cubic intermetallic Ti3In (Fm-3m), neutral point defect In_Ti (next to 4 In and 4 Ti), 32-atom cell; r²SCAN+rVV10 (remark: doubtful); net spin magnetisation per cell: 21.52 μ_B
BaSr7Pb2Te10 (Amm2); HSE06; mixing energy relative to Sr4PbTe5 and Ba4PbTe5 in the I4/mmm structure: 5.444 meV atom⁻¹
LiYF4 (I41/a), La substituting for Y, 1 in 4; r2SCAN; calculated largest energy gap near the Fermi level: 7.714 eV; calculated ε(lowest unoccupied) − ε(highest occupied): 7.714 eV; vs experimental value: undoped LiYF4 (I41/a): optical gap 10.7 eV (single crystal, reflection spectra)
α-tin(II) oxide (P4/nmm), point defect Ag_Sn, 1 in 16; AM05 (remark: doubtful: it includes the strain energy of another functional's geometry); substitution energy E_sub: 2.3 eV
γ-H4NBr, two-dimensional crystal, 1 layer; LDA; cleaving energy: 0.5 J/m2
tetragonal intermetallic MgSc5Pt4 (1 0 1) (P4/mmm), 9.8 Å film; HSE12s (remark: doubtful: it includes the strain energy of another functional's geometry); surface energy σ: 1.6 J/m2
TiRh2Ni (P4/mmm), neutral Ni vacancy, 32-atom cell, from the pure elements; r2SCAN; E_f: 2.3 eV
trigonal intermetallic Ir2CoAl (P3m1); HSE06; calculated band gap: 0.0 eV
Sc2In2GaN5 (Immm), (010) surface, 9.1 Å film; PBEsol; ionization energy: 4.3 eV
Ti3NbGe5Si3 (P2), neutral Si vacancy (next to 5 Ge, 1 Nb, 4 Si and 4 Ti), 36-atom cell, from the pure elements; HSE06 (remark: doubtful: it includes the strain energy of another functional's geometry); E_f: 2.2 eV
ScGaN2 (R-3m), (10-10) surface, 5.4 Å film; sX-LDA; EA: 2.6 eV
cubic Zn4P6N12O (I-43m), point defect Ge_P, 1 in 12; r2SCAN; net spin magnetisation per cell: 1 μ_B; largest single-site spin moment (m_max): 0.082 μ_B
cubic barium titanium molybdenum oxide Ba2TiMoO6 (Fm-3m); PBEsol+DMFT; largest screened d-shell local moment in the paramagnetic phase: 1.351 μ_B; highest instantaneous on-site magnetic moment of the d electrons: 1.996 μ_B
BaSr2O3 (Immm); PBEsol; calculated band gap: 2.4 eV
rhombohedral cesium zinc arsenide Cs4ZnAs2 (R-3m); PBEsol; calculated largest energy gap near the Fermi level: 0.723 eV; calculated ε(lowest unoccupied) − ε(highest occupied): 0.723 eV
hexagonal intermetallic Ag3Zn3In (0001) (P6_3/m), 11.6 Å film; r2SCAN; average nearest-neighbor distance ⟨d_NN⟩: 2.729 Å; film thickness (nucleus to nucleus): 9.850 Å; minimum atomic pair distance r_min: 2.700 Å